{"formula": "Mo2SSe7W2", "sg": "P3m1, trigonal", "xc": "r²SCAN+rVV10", "electron effective mass [m₀]": 0.67}